Calculated properties

An O atom (bonded to 2 In and 1 Zn; 3.68 Å from the defect) at an O vacancy holding two H (charge 0; as two H on metals; the missing O was bonded to 2 Ga and 2 Zn; nearest metals Ga at 1.8 Å, Zn at 2.1 Å, Ga at 2.7 Å, Zn at 2.7 Å and Zn at 3.6 Å) in amorphous InGaZnO₄ with a low mass density of 5.24 g cm⁻³ was studied in HSE06 on r2SCAN geometries (remark: such values missed their lab check; a learned potential made the glass; includes a lasting rearrangement of the glass), where its C_Q(¹⁷O) equals 3.77 MHz.